Simulation summary

When the added Co atom (originally bonded to 4 Cl) carrying 2 N2H4 on CoCl2(10-14) with a single CoCl2 unit added (1.49 nm² surface cell) is calculated with r2SCAN+rVV10, the QTAIM charge of the Co atom is 1.22 e, the total ligand charge from Bader analysis is 0.32 e, the outward displacement of the Co atom is 0.43 Å, the length of the shortest bond between Co and a surface atom is 2.40 Å and the number of unbroken bonds between the Co atom and the surface is 2.